DFT results

Formula  System  Functional  Remark  Core-level Hf 4f7/2 binding energy (from the vacuum level of the adsorbate-free surface, calibrated to one measured line) [eV]
HfO2(-111) (monoclinic, clean surface)  surface Hf atom (bonded to 6 O, and to N of the adsorbate; 0.9 Å below the adsorbate-free surface's top heavy atom; one of 3 alike) beside the adsorbed product of the step Sn(NMe2)4 → Sn(NMe2)3* + NMe2*, 0.76 nm⁻² coverage  PBEsol ΔSCF on r2SCAN+rVV10 geometries  its lab check passed, but had no case like this; its calibration, in a metal, may not carry over; the product may have lower forms; less sure for a transition metal in a compound  21.26